Formula	Method	Remark	Result
Fm-3m NiSi2(110) on Fm-3m TiN(100), fit 2	r2SCAN+rVV10	-	work of separation 1.41 J/m²; shortest distance across 2.60 Å; contact potential 1.86 eV
Fm-3m LaS(100) on Im-3m V(100)	r2SCAN+rVV10	-	work of separation 1.99 J/m²; shortest distance across 2.49 Å; contact potential -1.75 eV
fcc Au(111)/tetragonal Ba2TiSi2O8(100)	r2SCAN+rVV10	this method failed a lab check: work of separation	work of separation 0.595 J/m²
B20 PdGa(100)/cubic TiN(100)	r2SCAN+rVV10	-	work of separation 1.41 J/m²; shortest distance across 2.20 Å; contact potential 1.61 eV
rhombohedral Zr3O(0001)/orthorhombic InGaN2(010) [wurtzite (10-10)]	r2SCAN+rVV10	this method failed a lab check: work of separation	work of separation 3.88 J/m²
hexagonal ScB2(10-11)/fcc Au(100), coincidence cell 2	r2SCAN+rVV10	-	work of separation 2.96 J/m²; shortest distance across 2.18 Å; contact potential -1.41 eV
Fm-3m Pt(100) on P4/mmm TiAl(110), fit 3	r2SCAN+rVV10	-	work of separation 6.38 J/m²; shortest distance across 2.58 Å; contact potential 1.59 eV
face-centered cubic Ag(100)/tetragonal Ba2SnO4(001)	r2SCAN+rVV10	this method failed a lab check: work of separation	work of separation 0.674 J/m²